Compound  Space group  Theory  Bulk modulus K [GPa]
HgZn₄Te₅  #82  Stillinger-Weber (force field)  51